| Compound | Symmetry | Case | Theory | Formation energy [eV per atom] | experiment |
|---|---|---|---|---|---|
| HgFeO2 | P21/c | - | r2SCAN+U | -1.13 | - |
| LaOI | P4/nmm | - | rev-vdW-DF2 | -2.92 | - |
| Rb2As2Te | P21 | - | hybrid DFT (HSE06) | -0.60 | - |
| arsenopyrite-type CoSb2 | - | - | DFT (r2SCAN) | -0.09 | formation enthalpy = -54 kJ/mol (298 K) |
| Cs2RbAlCl6 | C2/m | no spin | r2SCAN+rVV10 | -2.20 | - |
| CaLa3Co3C3 | Imm2 | - | DFT (r2SCAN) | -0.10 | - |
| RaAlSiH | P3m1 | - | r2SCANh | -0.46 | - |
| KCo2O4 | P21/m | - | r2SCAN+rVV10 | -1.51 | - |
| CaThF5 | P212121 | - | DFT (r2SCAN) | -4.00 | - |
| CsNaLa2O4 | P2/m | - | r2SCAN+rVV10 | -2.79 | - |
| RhRuO4 | Cmmm | - | DFT (r2SCAN) | -1.11 | - |
| half-Heusler LuPtBi | F-43m | - | r2SCAN+D4 | -1.09 | - |
| CeNiPd4As3 | Cmcm | - | DFT (r2SCAN) | -0.63 | - |
| Y(OH)S | P21/m | - | r2SCAN+rVV10 | -2.31 | - |
| ScPt4Al | P4/mmm | - | DFT (r2SCAN) | -1.14 | - |
| CaBe2N2 | P-3m1 | - | hybrid DFT (HSE06) | -1.06 | - |
| CsGeICl2 | Cm | - | DFT (r2SCAN) | -1.32 | - |
| KNbF6 | Cmcm | - | DFT (PBE) | -3.17 | - |
| TaFe3B2 | P6/mmm | - | DFT (PBE) | -0.37 | - |
| zircon-type TbCrO4 | - | - | DFT (PBE) | -2.64 | - |
| Rb5Au4O8F | Pmmm | - | DFT (r2SCAN) | -1.08 | - |
| Li2CuGa | P4/nmm | - | DFT (r2SCAN) | -0.16 | - |
| TiTaB4 | P6/mmm | - | DFT (r2SCAN) | -0.93 | - |
| D03 YMg3 | - | - | DFT (r2SCAN) | -0.10 | - |